DFT results

Q: What does r2SCAN+U give for Rb3PuO4(OH)2·H2O (space group P2_1/c, no. 14)?
A: The average Rb Bader charge is 0.88 e, the average Pu Bader charge is 2.74 e, the average O Bader charge is -1.11 e and the average H Bader charge is 0.59 e.

Q: What does r2SCAN meta-GGA give for PdNi3Zr3As4 (space group Pm, no. 6)?
A: The second-order elastic constant C44 is 74.1 GPa, the second-order elastic constant C55 is 57.4 GPa, the second-order elastic constant C66 is 74.4 GPa, the second-order elastic constant C15 is 0.1 GPa, the second-order elastic constant C25 is 0.4 GPa and the second-order elastic constant C35 is -17.6 GPa.

Task: estimate the r2SCAN+U result for SnMnGeO6 (space group P4_2nm, no. 102).
Answer: bulk modulus B 231 GPa

Task: estimate the r2SCAN meta-GGA result for Ca3Ni8Pd (space group R-3m).
Answer: local magnetic moment on Pd 0.03 Bohr magnetons

Q: What does r2SCAN meta-GGA give for CuZnSe2 (space group P3m1)?
A: The electronic DOS at the Fermi energy is 0.46 per eV per atom.

Q: What does r2SCAN meta-GGA give for Ru2ErP2 (space group I4/mmm, no. 139)?
A: The worst-axis resistivity scaling figure of merit ρ0 × λ is 19.7 ×10⁻¹⁶ Ω m².

Q: What does r2SCAN+U+rVV10 give for Ti2CsCl7 (space group P2/c, no. 13)?
A: The c-axis hole effective mass is 22 m₀.

Task: estimate the r2SCAN meta-GGA result for Sn2Mg2LaCa (space group P-3m1, no. 164).
Answer: avg. Bader vol. (Ca) 15.2 Å^3, avg. Bader vol. (La) 27.1 Å^3, avg. Bader vol. (Mg) 9.1 Å^3 and avg. Bader vol. (Sn) 50.8 Å^3